DFT results

marcasite-type RuSb2 in Pnnm, +1.2% biaxial strain in the (001) plane by PET-MAD-S 1.6+D3(BJ) (machine-learned potential) -> energy relative to the unstrained cell 6.346 meV/atom, mean in-plane stress, positive in tension 3.901 GPa
trigonal ordered Hf₀.₂₅Zr₀.₇₅Se₂ in P3̄m1, trigonal, ε_biax = +1.6% in the (0001) plane, all other strains zero by GFN1-xTB (tight binding) (remark: doubtful: it relaxed to a cell whose proportions differ from the given one's by over 8%) -> energy relative to the unstrained cell 4.314 meV/atom, mean in-plane stress, positive in tension 1.679 GPa
NbN in P63mc by MACE-MPA-0 (machine-learned potential) -> energy relative to the P63/mmc (form 1) structure 225.0 meV/atom
orthorhombic Hf1 O8 Ti2 Zr1 in C222, orthorhombic by DFT-r2SCAN (remark: doubtful) -> hole mass (harmonic mean over directions) 2.624 m_e
monoclinic ordered Zr₀.₂₅Ti₀.₇₅O₂ in Cm, monoclinic by DFT-PBEsol -> electron effective mass 0.67 m_e
rutile HfO2 in P42/mnm, +3.6% uniaxial strain along [100], other dimensions held by DFT-PBEsol (remark: doubtful) -> static dielectric constant 30.6 [measured: HfO2 (phase not stated): static permittivity 25 (gate dielectric)]
rock-salt YN in Fm-3m by PET-OMat-S (machine-learned potential) -> shear modulus (Hill average) 118.7 GPa, Young's modulus (Hill average) 283.2 GPa, elastic constant C11 304.8 GPa, elastic constant C12 78.02 GPa, elastic constant C44 122.4 GPa, Poisson's ratio (Hill average) 0.193
rhombohedral Al1 Se3 Y1 in R32, rhombohedral by MACE-MPA-0+D3(BJ) (machine-learned potential) -> volume 24.0 Å³/atom
monoclinic Ba3 Co1 O6 Pt1 in C2/c, monoclinic by PBE+U -> lattice constant a 9.688 Å, lattice constant b 10.14 Å, lattice constant c 7.050 Å, β of the conventional cell 93.70 °
trigonal Co2 Ru1 Si6 in P3̄m1, trigonal by PET-OMat-S (machine-learned potential) -> elastic constant C44 65.97 GPa
monoclinic Nb1 O5 Ta1 in Pm, monoclinic, biaxially strained by +2% in the (001) plane by DFT-PBEsol -> computed smallest direct gap 2.043 eV
hexagonal Sn3 Te8 W1 in P6̄m2, hexagonal, cell parameters taken from WMo₃Te₈ by rVV10 -> mean distance to the nearest neighbour 2.986 Å, mean distance from the Sn site to its 6 nearest neighbours 3.070 Å